DFT results

HfTiAg2 [P4mm] by MACE-MPA-0 (machine-learned potential) => VRH shear modulus G 49.78 GPa, Young's modulus E in the Hill approximation 132.2 GPa, elastic stiffness coefficient c11 174.4 GPa, elastic stiffness coefficient c12 115.5 GPa, elastic stiffness coefficient c13 112.2 GPa, elastic stiffness coefficient c33 135.6 GPa
monoclinic LiSeAsS [Pm] by r2SCAN => VRH shear modulus G 20.73 GPa, Young's modulus E in the Hill approximation 51.06 GPa, polycrystalline Poisson's ratio ν (Hill average) 0.232, aggregate compressional wave velocity VP 3.932 km/s, transverse sound velocity vt of the polycrystalline aggregate 2.324 km/s
cubic MgCoRuTa [F-43m] by PET-OMat-S (machine-learned potential) => VRH shear modulus G 96.23 GPa, Young's modulus E in the Hill approximation 246.2 GPa, elastic stiffness coefficient c11 313.5 GPa, elastic stiffness coefficient c12 121.8 GPa, elastic stiffness coefficient c44 96.48 GPa, polycrystalline Poisson's ratio ν (Hill average) 0.279
triclinic MgAs4O8 [P-1] by MACE-MPA-0 (machine-learned potential) => VRH shear modulus G 18.82 GPa, Young's modulus E in the Hill approximation 47.37 GPa, polycrystalline Poisson's ratio ν (Hill average) 0.258, aggregate compressional wave velocity VP 3.896 km/s, transverse sound velocity vt of the polycrystalline aggregate 2.224 km/s, θD from elastic constants 297.2 K
monoclinic Au3Li3HF5 [Cm] by SevenNet-l3i5+D3(BJ) (machine-learned potential) => VRH shear modulus G 18.24 GPa, Young's modulus E in the Hill approximation 50.07 GPa, highest Γ-point phonon frequency of the simulation cell 2238 cm-1, polycrystalline Poisson's ratio ν (Hill average) 0.372, aggregate compressional wave velocity VP 3.317 km/s, transverse sound velocity vt of the polycrystalline aggregate 1.495 km/s
orthorhombic Al3Pt5 [Cmmm] by EAM (force field) (remark: doubtful: it relaxed to a cell whose proportions differ from the given one's by over 8%) => VRH shear modulus G 56.56 GPa, Young's modulus E in the Hill approximation 156.1 GPa, polycrystalline Poisson's ratio ν (Hill average) 0.380, aggregate compressional wave velocity VP 4.471 km/s, transverse sound velocity vt of the polycrystalline aggregate 1.970 km/s, θD from elastic constants 268.2 K
hexagonal AgPdC2 [P63/mmc] by MACE-MPA-0 (machine-learned potential) (remark: doubtful: it relaxed to a cell whose proportions differ from the given one's by over 8%) => VRH shear modulus G 17.20 GPa, Young's modulus E in the Hill approximation 48.65 GPa, elastic stiffness coefficient c11 102.6 GPa, elastic stiffness coefficient c12 70.40 GPa, elastic stiffness coefficient c13 115.6 GPa, elastic stiffness coefficient c33 218.6 GPa
beta-silver selenide by r2SCAN => VRH shear modulus G 13.97 GPa, Young's modulus E in the Hill approximation 39.11 GPa, polycrystalline Poisson's ratio ν (Hill average) 0.400, aggregate compressional wave velocity VP 3.215 km/s, transverse sound velocity vt of the polycrystalline aggregate 1.312 km/s, θD from elastic constants 162.6 K; vs lab value: Debye temperature 141 K (298 K)
trigonal Ir2Ru [P-3m1] by PET-OMAD-S (machine-learned potential) => VRH shear modulus G 250.8 GPa, Young's modulus E in the Hill approximation 611.1 GPa, elastic stiffness coefficient c11 720.0 GPa, elastic stiffness coefficient c12 195.5 GPa, elastic stiffness coefficient c13 172.1 GPa, elastic stiffness coefficient c33 733.6 GPa
orthorhombic Al2PAs [Pmn21] by PBEsol => VRH shear modulus G 42.57 GPa, Young's modulus E in the Hill approximation 108.3 GPa, polycrystalline Poisson's ratio ν (Hill average) 0.272, Vickers hardness predicted by an empirical model 6.428 GPa, aggregate compressional wave velocity VP 6.656 km/s
tetragonal HgCaF4 [P4/mmm] by BLYP => VRH shear modulus G 28.79 GPa, Young's modulus E in the Hill approximation 78.44 GPa, elastic stiffness coefficient c11 130.1 GPa, elastic stiffness coefficient c12 83.33 GPa, elastic stiffness coefficient c13 66.22 GPa
orthorhombic Ca4SeSF4 [Cmmm] by PET-MAD-S 1.6+D3(BJ) (machine-learned potential) => VRH shear modulus G 29.41 GPa, Young's modulus E in the Hill approximation 76.87 GPa, highest Γ-point phonon frequency of the simulation cell 421.0 cm-1, energy relative to the composition-weighted average of Ca2SeF2 and Ca2SF2 in their I4/mmm forms 2.599 meV per atom, polycrystalline Poisson's ratio ν (Hill average) 0.307, aggregate compressional wave velocity VP 5.558 km/s
tetragonal AuPd2V [P4/mmm] by SevenNet-0 (machine-learned potential) => VRH shear modulus G 49.15 GPa, Young's modulus E in the Hill approximation 135.0 GPa, elastic stiffness coefficient c11 275.5 GPa, elastic stiffness coefficient c12 118.4 GPa, elastic stiffness coefficient c13 152.5 GPa, elastic stiffness coefficient c33 205.6 GPa
orthorhombic GaIn2P3 [Cmc21] by PET-MAD-S 1.6 (machine-learned potential) => VRH shear modulus G 36.39 GPa, Young's modulus E in the Hill approximation 92.88 GPa, polycrystalline Poisson's ratio ν (Hill average) 0.276, Vickers hardness predicted by an empirical model 5.495 GPa, aggregate compressional wave velocity VP 5.078 km/s, transverse sound velocity vt of the polycrystalline aggregate 2.824 km/s
NaLi2VO4 [I-42m] by PET-MAD-S 1.6 (machine-learned potential) => VRH shear modulus G 27.81 GPa, Young's modulus E in the Hill approximation 71.88 GPa, elastic stiffness coefficient c11 137.4 GPa, elastic stiffness coefficient c12 35.55 GPa, elastic stiffness coefficient c13 50.75 GPa, elastic stiffness coefficient c33 49.08 GPa
trigonal Tl2Al2TeSe3 [P3m1] by HSE06 => VRH shear modulus G 25.99 GPa, Young's modulus E in the Hill approximation 65.92 GPa, elastic stiffness coefficient c11 86.53 GPa, elastic stiffness coefficient c12 31.29 GPa, elastic stiffness coefficient c13 26.67 GPa, elastic stiffness coefficient c33 84.25 GPa